Ir2S3 (Pbcn) | r²SCAN | pressure derivative of the average refractive index (dn/dP) -6.44 10⁻³ per GPa | maximum stress-optic coefficient 29.44 per TPa | maximum M_2 (longitudinal acoustic mode) 55.77 10⁻¹⁵ s³/kg | largest Brillouin scattering figure of merit n⁷p²/ρv 756.8 10⁻⁹ m² s/kg
H4 K4 O1 (#8) | rev-vdW-DF2 | mean atomic volume 20 Å^3/atom
Hg2 Pt1 Th1 (#216) | r²SCAN | mean atomic volume 23 Å^3/atom
Au1 P1 Sn2 (#166) | r²SCAN+rVV10 | mass density 8.86 g/cm3 | formation energy with respect to competing phases 16 meV/atom | cohesion energy 3.66 eV per atom | total DOS at the Fermi energy 0.29 per eV per atom
Se2 Tl1 Y1 (#166), temperature: 300 | Boltzmann equation in PET-MAD, on a structure that the potential relaxed and DFT didn't | off-diagonal share of the lattice thermal conductivity at room temperature in an MLIP-based BTE calculation 5 % | 4-phonon scattering normalised by total scattering for heat-transporting modes at room temperature (phonon Boltzmann equation, MLFF) 20 % | phonon mean free path at which the normalized cumulative κ_L reaches 0.5 (BTE with an MLFF, T = 300 K) 5.5 nm
orthorhombic perovskite TmScO3 | r²SCAN (remark: 4f levels left out) | calculated smallest direct band-gap energy E_g,dir 5.17 eV
PtSbS (P213) | r²SCAN | mean atomic volume 20 Å^3/atom
nitrogen(III) fluoride (NF3) (#186) | rev-vdW-DF2 | E_f -0.5 eV per atom
HfIrSi (I41md) | PBE | mean atomic volume 17 Å^3/atom
BaPd2P4 (I4/mmm) | linear response in PBEsol | λ_e-ph 0.34
3R-copper scandium oxide | r²SCAN+rVV10 | Sc quadrupolar asymmetry parameter η_Q 0.00 | ⁴⁵Sc quadrupolar coupling constant C_Q 19.90 MHz
ScCo3B2 (P6/mmm) | r²SCAN | mass density 6.67 g/cm3 | formation energy with respect to competing phases 7 meV/atom | cohesion energy 5.56 eV per atom | total DOS at the Fermi energy 0.33 per eV per atom
La3 Sn1 (#221) | r²SCAN+rVV10 | La EFG V_zz 14.50 10²¹ V/m² | La quadrupolar asymmetry parameter η_Q 0.00 | highest nuclear quadrupole resonance frequency of lanthanum-139 15.48 MHz
AlZrF7 (Cmme) | r²SCAN | mass density 4.07 g/cm3 | cohesion energy 5.64 eV per atom
SrS2 (I4/mcm) | HSE06+D3 | E_f -1.7 eV per atom
Fe3 N1 Zn1 (#166) | r²SCAN | mass density 7.38 g/cm3 | formation energy with respect to competing phases 14 meV/atom | cohesion energy 4.11 eV per atom | total DOS at the Fermi energy 0.59 per eV per atom
Se1 Te2 Tl2 (#62) | r²SCAN | E_f -0.2 eV per atom
Ca1 Hf2 S4 (#166) | r²SCAN+rVV10, from the Fermi surface | mean plasma energy ħω_p 4.03 eV
delafossite silver chromite | r²SCAN+U+rVV10 | effective mass of electrons 0.86 m0
O5 Rb2 Th2 (#12) | PBE | calculated smallest direct band-gap energy E_g,dir 3.16 eV
Ga1 Li1 Mg1 O6 Te1 (#146) | HSE06 | mean atomic volume 10 Å^3/atom
ThOsBe (P4/nmm) | r²SCAN+rVV10 | E_f -0.2 eV per atom
Hf1 Rh2 Zn1 (#225) | r²SCAN, for the best-conducting or the mean polarisation (remark: above a zero of ε1 at 0.42 eV that is too damped to count) | energy ħω_pl of the lowest plasma resonance (highest-conductivity or mean polarisation) 15.00 eV
Na1 Nd1 O6 Ti2 (#2) | r²SCAN | mean atomic volume 11 Å^3/atom